Q: What does r2SCAN+rVV10 give for the clean (110) facet of Ta (1.23 nm² surface unit cell)?
A: The work function is 4.98 eV.

Task: estimate the HSE result for a nitrogen vacancy (V_N) in β-Si3N4 (charge 0, spin 1/2, on the N site with 3 Si at a mean 1.73 Å, about Cs symmetry, nucleus: Si with 3 N at 1.73 to 1.74 Å, with the most spin) (remark: the isotropic part lacks core polarization).
Answer: principal ²⁹Si hyperfine value (smallest in size) -746 MHz, principal ²⁹Si hyperfine value (middle in size) -747 MHz and principal ²⁹Si hyperfine value (largest in size) -895 MHz

Task: estimate the one-shot HSE06 on r2SCAN+rVV10 orbitals and geometries result for a free-standing (01-12)-cut membrane of corundum-structured Ga2O3 (R-3c) comprising 3 cationic layers (indices in the a, b, c = 5.0, 5.0, 13.4 Å setting, adsorbate-free) (remark: not checked against measurements).
Answer: surface energy (mean of both faces) 1.48 J/m2, energy relative to the bulk β (C2/m) phase 891.5 meV per cation and energy of the crystal that it was cut from relative to the bulk β (C2/m) phase 72.4 meV per cation

Task: estimate the HSE06 on r2SCAN geometries result for an O atom (bonded to 1 In and 2 Ga; 2.58 Å from the defect) at an O vacancy holding two H (charge +2; as one H on metal and a hydroxyl; the missing O was bonded to 3 In and 1 Zn; nearest metals In at 2.1 Å, In at 2.1 Å, In at 2.6 Å, Zn at 2.7 Å and Ga at 3.2 Å) in melt-quenched amorphous InGaZnO4 (quench rate 3 K/ps) (remark: such values missed their lab check; a learned potential made the glass).
Answer: quadrupole coupling C_Q of ¹⁷O 5.80 MHz

Task: estimate the r²SCAN result for an O atom (bonded to 1 In and 3 Zn; 3.01 Å from the defect) at an O vacancy holding two H (charge +2; as one H on metal and a hydroxyl; the missing O was bonded to 2 In and 2 Zn; nearest metals Zn at 1.8 Å, Zn at 2.3 Å, In at 2.5 Å, In at 2.6 Å and Zn at 2.8 Å) in amorphous In-Zn oxide (In:Zn = 1:3) (remark: such values missed their lab check; a learned potential made the glass; the sign means little, as η is near 1).
Answer: quadrupole coupling C_Q of ¹⁷O -2.08 MHz and field-gradient asymmetry η 0.98

Q: What does GGA-PBEsol give for Co at the Rh Σ11 (113) symmetric tilt GB with [1-10] tilt axis (fcc) (Γ = 1/0.84 atoms/nm²) (remark: only its sign in r2SCAN was checked against measurements)?
A: The Rice-Wang change in the work of separation per solute atom (negative if embrittling) (solute at its most stable site on either fracture surface) is -0.07 eV.

Q: What does HSE give for interstitial H near the monoclinic ZrO2(001)/amorphous SiO2 interface (z = 6.3 Å into a-SiO2 (z = 0 at interface 1), nearest bonded atoms 1 O at q = +1 and 1 Si at q = -1) (remark: one site in one model; its depth differs with its charge)?
A: The net spin moment (charge state -1) is 0.00 μB, the length of the H atom's shortest bond, to Si (charge state -1) is 1.483 Å and the intrinsic atomic orbital (IAO) charge of the H atom (charge state -1) is -0.20 e.

Q: What does RPBE + a Boltzmann size-effect model give for L10 CuAu ((110)-oriented single crystal, current direction [001], completely diffuse boundary scattering at the surfaces) (remark: not checked against measurements; its bulk resistivity comes from a calculation that missed its lab check; the lattice has imaginary phonons at 295 K in one or more functionals)?
A: The square-wire resistivity at 295 K (5 nm wide) is 24.1 μΩ cm, the square-wire resistivity at 295 K (10 nm wide) is 13.8 μΩ cm and the square-wire resistivity at 295 K (20 nm wide) is 8.49 μΩ cm.

Q: What does GGA-PBEsol give for o-ZrO2 (Pca2₁, polar) ((011)-oriented film, -3% biaxial strain) (remark: not checked against measurements)?
A: The lattice constant a is 5.099 Å, the lattice constant b is 5.067 Å and the lattice constant c is 5.063 Å.

Q: What does ωB97X-D3(BJ) give for the gas-phase silylation NiCp2 + SiH4 → Ni(SiH3)Cp + CpH?
A: The reaction entropy at 298 K and 1 bar is 71.4 J/(mol K) and the zero-point contribution to the reaction enthalpy is 6.0 kJ/mol.

Q: What does GGA-PBEsol give for a random distribution of aluminum vacancies in cubic Al3Sc in Pm-3m (Al-site fraction 4%, overall site fraction 2.9/100)?
A: The typical distance from Sc to the nearest Sc is 4.05 Å, the typical distance from Sc to the nearest Al is 2.87 Å and the typical distance from Al to the nearest Al is 2.86 Å.

Task: estimate the PBEsol on HSE06 geometries result for a monovacancy (V_Ge) in Ge (at the measured lattice, charge -3, spin 1/2, about C1 symmetry, nucleus: Ge with 4 Ge at 2.46 to 2.53 Å, 2.53 Å from the atom with the most spin) (remark: probably depends on the cell's size; sensitive to the k-mesh).
Answer: net spin on the atom (in its Voronoi cell) 0.046 electrons